At the r2SCAN+rVV10 level, VSbTe4 (C2/m) shows a main component Vzz of the EFG tensor at V of 6.06 ×10²¹ V/m², a ηQ(V) of 0.84, a V quadrupolar coupling constant CQ (absolute value) of 7.62 MHz, a highest V NQR frequency of 1.51 MHz, a main component Vzz of the EFG tensor at Sb of 4.26 ×10²¹ V/m² and a ηQ(Sb) of 0.61. At the r²SCAN level, Ag2Zn4Al (R-3m, #166) shows a main component Vzz of the EFG tensor at Ag of 4.34 ×10²¹ V/m², a ηQ(Ag) of 0.00, a main component Vzz of the EFG tensor at Al of 0.33 ×10²¹ V/m², a ηQ(Al) of 0.00, an Al quadrupolar coupling constant CQ (absolute value) of 1.16 MHz and a highest Al NQR frequency of 0.349 MHz. According to r²SCAN, Ca2LaSnO (P4/mmm, #123) has a main component Vzz of the EFG tensor at Ca of -2.68 ×10²¹ V/m², a ηQ(Ca) of 0.44, a Ca quadrupolar coupling constant CQ (absolute value) of 2.65 MHz, a highest Ca NQR frequency of 0.556 MHz, a main component Vzz of the EFG tensor at La of -9.29 ×10²¹ V/m² and a ηQ(La) of 0.00. According to r2SCAN+rVV10, C22H16N2O12 (P-1, #2) has a main component Vzz of the EFG tensor at N of 1.97 ×10²¹ V/m², a ηQ(N) of 0.38, a N quadrupolar coupling constant CQ (absolute value) of 0.973 MHz and a highest N NQR frequency of 0.823 MHz. According to r²SCAN, ordered Hf0.75Ti0.25O2 (I-42m, #121) has a main component Vzz of the EFG tensor at Ti of 4.76 ×10²¹ V/m², a ηQ(Ti) of 0.00, a Ti quadrupolar coupling constant CQ (absolute value) of 28.5 MHz and a highest Ti NQR frequency of 6.10 MHz. According to r²SCAN, BaPbGa4O8 (Imm2, #44) has a main component Vzz of the EFG tensor at Ba of -13.7 ×10²¹ V/m², a ηQ(Ba) of 0.24, a Ba quadrupolar coupling constant CQ (absolute value) of 77.9 MHz, a highest Ba NQR frequency of 39.3 MHz, a main component Vzz of the EFG tensor at Pb of 12.5 ×10²¹ V/m² and a ηQ(Pb) of 0.12. According to r2SCAN+rVV10, TlBaSBr (R3m, #160) has a main component Vzz of the EFG tensor at Tl of -3.02 ×10²¹ V/m², a ηQ(Tl) of 0.00, a main component Vzz of the EFG tensor at Ba of 1.45 ×10²¹ V/m², a ηQ(Ba) of 0.00, a Ba quadrupolar coupling constant CQ (absolute value) of 8.30 MHz and a highest Ba NQR frequency of 4.15 MHz. At the r²SCAN level, Tl4PbCdO8 (R3m, #160) shows a main component Vzz of the EFG tensor at Pb of -8.64 ×10²¹ V/m², a ηQ(Pb) of 0.00, a main component Vzz of the EFG tensor at Cd of -0.36 ×10²¹ V/m² and a ηQ(Cd) of 0.00. According to r²SCAN, BaTeO4 (barium tellurate) (I41/a, #88) has a main component Vzz of the EFG tensor at Ba of -2.15 ×10²¹ V/m², a ηQ(Ba) of 0.00, a Ba quadrupolar coupling constant CQ (absolute value) of 12.3 MHz, a highest Ba NQR frequency of 6.14 MHz, a main component Vzz of the EFG tensor at Te of 3.09 ×10²¹ V/m² and a ηQ(Te) of 0.00. According to r²SCAN, BaCoRhAs2 (I-4m2, #119) has a main component Vzz of the EFG tensor at Ba of -7.14 ×10²¹ V/m², a ηQ(Ba) of 0.00, a Ba quadrupolar coupling constant CQ (absolute value) of 40.7 MHz, a highest Ba NQR frequency of 20.4 MHz, a main component Vzz of the EFG tensor at Co of 0.67 ×10²¹ V/m² and a ηQ(Co) of 0.16. According to r²SCAN, Rh6Zn5Sn (Cmmm, #65) has a main component Vzz of the EFG tensor at Sn of -0.62 ×10²¹ V/m² and a ηQ(Sn) of 0.59. At the r2SCAN+rVV10 level, Li2PuI6 (P-31m, #162) shows a main component Vzz of the EFG tensor at Li of 0.00 ×10²¹ V/m², a main component Vzz of the EFG tensor at I of 13.4 ×10²¹ V/m², a ηQ(I) of 0.03, an I quadrupolar coupling constant CQ (absolute value) of 224 MHz and a highest I NQR frequency of 67.1 MHz. At the r²SCAN level, MgCoSn4 (P4/mmm, #123) shows a main component Vzz of the EFG tensor at Mg of -0.97 ×10²¹ V/m², a ηQ(Mg) of 0.00, a Mg quadrupolar coupling constant CQ (absolute value) of 4.66 MHz, a highest Mg NQR frequency of 1.40 MHz, a main component Vzz of the EFG tensor at Co of -0.09 ×10²¹ V/m² and a ηQ(Co) of 0.00. According to r2SCAN+rVV10, C12H16Cl4CuN2 (C2/c, #15) has a main component Vzz of the EFG tensor at N of 1.90 ×10²¹ V/m², a ηQ(N) of 0.88, a N quadrupolar coupling constant CQ (absolute value) of 0.939 MHz, a highest N NQR frequency of 0.912 MHz, a main component Vzz of the EFG tensor at Cu of -15.0 ×10²¹ V/m² and a ηQ(Cu) of 0.18. At the r²SCAN level, Mg4PdPt2Au (R-3m, #166) shows a main component Vzz of the EFG tensor at Pd of -0.24 ×10²¹ V/m², a ηQ(Pd) of 0.00, a Pd quadrupolar coupling constant CQ (absolute value) of 3.90 MHz and a highest Pd NQR frequency of 1.17 MHz. According to r²SCAN, LiGaW2O8 (P2/c, #13) has a main component Vzz of the EFG tensor at Li of -0.019 ×10²¹ V/m², a ηQ(Li) of 0.38, a Li quadrupolar coupling constant CQ (absolute value) of 0.018 MHz, a highest Li NQR frequency of 0.009 MHz, a main component Vzz of the EFG tensor at Ga of -2.22 ×10²¹ V/m² and a ηQ(Ga) of 0.80.